rhombohedral Al₃Cu₂S₈Ta (R3̄m, No. 166) / r2SCAN / net spin moment: 0.00 μB/atom
monoclinic F₂OTi (C2/m, No. 12) / r2SCAN / net spin moment: 0.00 μB/atom
NaScF4 (Cc) / r2SCAN / net spin moment: 0.00 μB/atom
monoclinic ClTe (C2/m, No. 12) / r2SCAN+D4 / net spin moment: 0.00 μB/atom
CsYO2 (R-3m) / r2SCAN / net spin moment: 0.00 μB/atom
orthorhombic Nb₇STi₂ (Amm2, No. 38) / r2SCAN / net spin moment: 0.00 μB/atom
TlNbI6 (R-3) / r2SCAN+rVV10 / net spin moment: 0.00 μB/atom
cubic PtY₂Zn (Fm3̄m, No. 225) / r2SCAN / net spin moment: 0.00 μB/atom
monoclinic H₄MoV₃ (C2/m, No. 12) / r2SCAN / net spin moment: 0.00 μB/atom
Ba3RuN3 (P63/m) / r2SCAN+rVV10 / net spin moment: 0.00 μB/atom
ilmenite O₃SnTi / optB86b-vdW / net spin moment: 0.00 μB/atom
Y2MgRu2 (I4/mmm) / r2SCAN / net spin moment: 0.00 μB/atom
hexagonal CHfInV (P6̄m2, No. 187) / r2SCAN / net spin moment: 0.00 μB/atom
hexagonal La₃Sb₃ScTe₂ (P6₃/mcm, No. 193) / r2SCAN+rVV10 / net spin moment: 0.00 μB/atom
tetragonal LiPS₄Zn (I4̄, No. 82) / r2SCAN+rVV10 / net spin moment: 0.00 μB/atom
orthorhombic AuCs₃Sn₄ (Pmmn, No. 59) / r2SCAN / net spin moment: 0.00 μB/atom
rhombohedral C₃N₆Sc₂ (R32, No. 155) / r2SCAN / net spin moment: 0.00 μB/atom
triclinic B₂Li₃O₆Sc (P1, No. 1) / r2SCAN / net spin moment: 0.00 μB/atom
rhombohedral BeCl₃K (R3m, No. 160) / HSE06 / net spin moment: 0.00 μB/atom
tetragonal Bi₂KO₆Sr (I4̄2m, No. 121) / PBEsol / net spin moment: 0.00 μB/atom
Sr2LaP2H (P-3m1) / HSE06 / net spin moment: 0.00 μB/atom
tetragonal BiPd₅Si (P4/mmm, No. 123) / r2SCAN / net spin moment: 0.00 μB/atom
hexagonal AsMnOs (P6̄2m, No. 189) / r2SCAN / net spin moment: 1.35 μB/atom
cubic CuNi₃O₄ (Pm3̄m, No. 221) / r2SCAN / net spin moment: 0.00 μB/atom